At the r2SCAN+rVV10 level, a two-dimensional crystal of Mo2S2SeTe (remark: doubtful) shows an ionisation energy of 5.91 eV.
At the HSE06 level, a two-dimensional crystal of Ge2Bi2Se5 (biaxially strained in plane by -0.5%) shows an ionisation energy of 5.82 eV.
At the r2SCAN level, a two-dimensional crystal of Ge2SeTe (remark: doubtful: it relaxed to a cell whose proportions differ from the given one's by over 8%) shows an ionisation energy of 4.52 eV.
According to PBEsol+D3(BJ), a sheet of SnHgSe2 (remark: doubtful) has an ionisation energy of 4.58 eV.